Calculated properties

Task: estimate the r2SCAN meta-GGA result for the (110) surface of Nb2MnPd (P4/mmm) (8.1 Å film).
Answer: specific surface energy 2.23 J/m2

Task: estimate the r2SCAN meta-GGA result for the (100) surface of LaSc2Ga4 (Immm) (8.1 Å film).
Answer: specific surface energy 1.37 J/m2

Q: What does r2SCAN meta-GGA give for the (100) surface of Hf2ZrO (Pnna) (8.3 Å film)?
A: The specific surface energy is 2.60 J/m2.

Task: estimate the mBEEF result for the (100) surface of tetragonal AcZnPO (P4/nmm) (10.2 Å thick film) (remark: doubtful: it includes the strain energy of another functional's geometry).
Answer: specific surface energy 0.84 J/m2

Task: estimate the r2SCAN+SOC result for the (010) surface of β-NaFeO2-type CdGeN₂ (10.3 Å thick film) (remark: doubtful: it includes the strain energy of another functional's geometry).
Answer: specific surface energy 1.62 J/m2

Task: estimate the PET-MAD-S 1.6 (machine-learned potential) result for the (101̄0) surface of rhombohedral Sc₄Au₃Sn (R3̄m) (6.9 Å thick film).
Answer: specific surface energy 1.28 J/m2

Q: What does r2SCAN+D3(BJ)-ATM give for the (110) surface of tetragonal ordered LaAs₀.₅Sb₀.₅ (P4/mmm) (12.6 Å thick film)?
A: The specific surface energy is 0.66 J/m2.

Q: What does DFT (PBEsol) give for the (010) surface of orthorhombic Sr₂IrAuIn₄ (Amm2) (6.7 Å thick film)?
A: The specific surface energy is 0.96 J/m2.

Q: What does HSE06 hybrid DFT give for the (001) surface of monoclinic PtNi₃Si₄ (P2₁/m) (11.3 Å thick film) (remark: doubtful: it includes the strain energy of another functional's geometry)?
A: The specific surface energy is 1.89 J/m2.

Task: estimate the HSE06 hybrid DFT result for the (110) surface of cubic Cs₂NaAlF₆ (Fm3̄m) (9.1 Å thick film).
Answer: specific surface energy 0.35 J/m2

Task: estimate the r2SCAN meta-GGA result for the (010) surface of orthorhombic FePt₃Ni₄ (Immm) (5.6 Å thick film).
Answer: specific surface energy 2.33 J/m2

Q: What does optB88-vdW give for the (100) surface of tetragonal Pd₂Ni (I4/mmm) (5.4 Å thick film) (remark: doubtful: it includes the strain energy of another functional's geometry)?
A: The specific surface energy is 1.96 J/m2.

Task: estimate the DFT-LDA result for the (100) surface of tetragonal ordered Zr₀.₂₅Ti₀.₇₅N (I4/mmm) (4.3 Å thick film) (remark: doubtful: it includes the strain energy of another functional's geometry).
Answer: specific surface energy 1.79 J/m2

Q: What does HSE06 hybrid DFT give for the (100) surface of tetragonal Ir₈Cu (I4/mmm) (8.1 Å thick film) (remark: doubtful: it includes the strain energy of another functional's geometry)?
A: The specific surface energy is 3.13 J/m2.

Task: estimate the r2SCAN+D4 result for the (100) surface of tetragonal CdZn₂SeTe₂ (I4̄m2) (8.6 Å thick film).
Answer: specific surface energy 0.37 J/m2

Task: estimate the r2SCAN meta-GGA result for the (110) surface of tetragonal Fe₆CoPt₂Ni (P4mm) (7.7 Å thick film).
Answer: specific surface energy 2.33 J/m2